DFT results

Ni$_{3}$GeSi$_{2}$ in #59 | MACE-MPA-0 (machine-learned potential) (remark: without LO-TO splitting) | top zone-centre optical mode 335 cm⁻¹
Hf$_{2}$ZrSe$_{3}$Te$_{3}$ in #8, sheet, 1 layer thick | PBE+D3(BJ) | mean nearest-neighbour distance 2.734 Å | out-of-plane distance between the outermost atoms 3.733 Å | cell parameter a 3.819 Å | lattice constant b 19.87 Å